Calculated properties

* otherwise hydrogen-covered (110) surface of silicon, reaction GeH3SiH3(g) → GeH3* + SiH3* (dissociative adsorption) at two bonded surface atoms (bare Si and bare Si), cell area 1.25 nm²: rev-vdW-DF2//r2SCAN+rVV10 (remark: not checked against measurements) adsorption energy before reaction (negative if bound) -0.55 eV, reaction energy (from the separated reactants to the product) -2.38 eV